DFT results

At the SevenNet-0 (machine-learned potential) level, a (10$\bar{1}$0)-oriented PdCrP surface (P$\bar{6}$2m) (5.5 Å thick layer) shows a surface energy σ of 1.00 J m⁻².

According to hybrid DFT (HSE06), S substituting for O in SrBi2O6 (P-31m) (1 in 18) has a substitution energy of 1.95 eV.

According to r²SCAN+SOC, a Bi-on-Al substitution (11-fold site) in Cu$_{2}$Al$_{3}$ (P-3m1, trigonal) (on 1 of 18 sublattice sites) has a DOS near E$_F$ (about ±0.4 eV) of 0.258 states/eV per atom.

At the MACE-MPA-0 (machine-learned potential) level, a neutral indium monovacancy (VIn) in GaInBP$_3$ (Cm) (36-atom simulation cell, with respect to the elemental phases) shows an E$_{form}$ of 1.23 eV.

According to DFT-PBEsol, a neutral sulfur monovacancy (VS) in Hf$_2$S$_3$ (R$\bar{3}$) (30-atom supercell, S-rich conditions) (remark: doubtful: it relaxed to a cell whose proportions differ from the given one's by over 8%) has an E$_{form}$ of 4.21 eV.

At the DFT (r2SCAN) level, AgScY$_2$ (P4/mmm) shows a DOS near E$_F$ (about ±0.4 eV) of 1.392 states/eV per atom.

According to PET-OMat-S (machine-learned potential), a neutral Sn interstitial in ZrTi6Sn4 (R-3m) (33-atom cell, from the pure elements) has an E$_{form}$ of 3.43 eV.

According to DFT (r2SCAN), WNb$_3$Ta$_3$ (Cm) has an E$_{form}$ of -0.01 eV atom⁻¹.